Calculations on the Σ3 (11-1)/(-1-15)[1-10] asymmetric tilt grain boundary in diamond-cubic Ge with r2SCAN meta-GGA (remark: not checked against measurements; may not be converged; may depend on the cell's size) yield a work of separation of 1.88 J/m².
Calculations on the Σ5 (430)/(100)[001] asymmetric tilt grain boundary in diamond-cubic Si with r2SCAN meta-GGA (remark: not checked against measurements) yield a work of separation of 2.83 J/m².
With r2SCAN meta-GGA, we obtain for the Σ43 (335)[1-10] symmetric tilt grain boundary in fcc Au (remark: not checked against measurements; a lower structure may exist; the work of separation may be too high; may not be converged) a work of separation of 1.62 J/m².
With DFT (PBEsol), we obtain for the Mo-Mo contact between bcc (001) faces with interfacial O at 28.5 at/nm² (stack given from the bottom upwards, close-packed rows aligned) (remark: the same calculation in r2SCAN missed its lab check; an idealized interface; a lower structure may exist) a work of separation at the weakest cut of 1.49 J/m².
With r2SCAN meta-GGA, we obtain for the O-decorated interface (7.1 O/nm²) between two (110)-oriented C11b WSi<sub>2</sub> crystals (stack given from the bottom upwards, close-packed rows aligned) (remark: this method missed its lab check; an idealized interface; a lower structure may exist) a work of separation at the weakest cut of 2.12 J/m².
With r2SCAN meta-GGA, we obtain for the (112) twin boundary in monoclinic HfO<sub>2</sub> (remark: not checked against measurements; a lower structure may exist) a work of separation of 2.23 J/m².
Calculations on the Σ9 (111)/(-1-15)[1-10] asymmetric tilt grain boundary in rock-salt TiN with DFT (PBEsol) (remark: not checked against measurements; a lower structure may exist) yield a work of separation of 2.90 J/m².
With DFT (PBEsol), we obtain for fcc-Al(111)/F/fcc-Al(111) with an interfacial F areal density of 8 nm⁻² (bottom-up stacking order, aligned close-packed rows, the two electrodes twinned with respect to each other) (remark: the same calculation in r2SCAN missed its lab check; an idealized interface; the parted faces rebuild) a work of separation at the weakest cut of 0.47 J/m².
Calculations on the Σ65 (11 3 0)[001] symmetric tilt grain boundary in bcc W with r2SCAN meta-GGA (remark: not checked against measurements) yield a work of separation of 5.57 J/m².
Calculations on the (31-41) twin boundary in hcp Os with r2SCAN meta-GGA (remark: not checked against measurements) yield a work of separation of 5.79 J/m².
Calculations on the (21-33) twin boundary in AlB<sub>2</sub>-type TiB<sub>2</sub> with DFT (PBEsol) (remark: not checked against measurements) yield a work of separation of 3.67 J/m².
With DFT (PBEsol), we obtain for the bcc Mo(110) / 44.3 O atoms per nm² / bcc W(110) junction (listed bottom to top, strain ≤ 0.3%, close-packed rows parallel) (remark: the same calculation in r2SCAN missed its lab check; an idealized interface; the parted faces rebuild; a lower structure may exist) a work of separation at the weakest cut of 0.49 J/m².
Calculations on the Σ41 (540)[001] symmetric tilt grain boundary in fcc Ag with DFT (PBEsol) (remark: not checked against measurements; a lower structure may exist; may depend on the cell's size) yield a work of separation of 2.07 J/m².
With DFT (PBEsol), we obtain for the (103)[010] symmetric tilt grain boundary in β-Sn (remark: not checked against measurements; the cut leaves faces that lie above the crystal's plain ones; may depend on the cell's size) a work of separation of 0.84 J/m².
Calculations on the Σ3 (55-1)/(117)[1-10] asymmetric tilt grain boundary in fcc Ir with r2SCAN meta-GGA (remark: not checked against measurements) yield a work of separation of 5.01 J/m².
Calculations on the CsCl-type NiAl(110) / Cl (6.9 atoms/nm²) / CsCl-type NiAl(110) stack (stack given from the bottom upwards, close-packed rows aligned) with DFT (PBEsol) (remark: the same calculation in r2SCAN missed its lab check; an idealized interface; a small or negative work is unsure) yield a work of separation at the weakest cut of 0.06 J/m².